DFT results

1. La₅P₄F (I4): r²SCAN+rVV10 reflectance at 450 nm 30 %, reflectance at 550 nm 28 %, reflectance at 633 nm 25 %, reflectance at 650 nm 23 %
2. Ba₂InGe₂ (C2/m): r2SCAN formation energy per atom -0.60 eV atom⁻¹
3. NaYIn₂Br₆ (R3): r²SCAN+rVV10 distance to the convex hull 32 meV atom⁻¹, E_coh 3.46 eV atom⁻¹, density 4.11 g/cm^3
4. FeNi₂Ir (I4̄m2): r2SCAN Fermi-level DOS including spin-orbit effects 0.81 per eV per atom, cohesive energy with SOC 5.11 eV atom⁻¹